We ran r2SCAN+rVV10 on α-Al(111) deposited on orthorhombic ScAlN2(110) [wurtzite (10-10)], fit 3 (remark: this method failed a lab check: work of separation) and found that its work of separation is 1.84 J/m².
When orthorhombic Cu2GeTe3(010) deposited on β-Mo2N(001) is calculated with r2SCAN+rVV10, the work of separation is 1.59 J/m², the shortest distance across is 1.97 Å and the contact potential is 0.850 eV.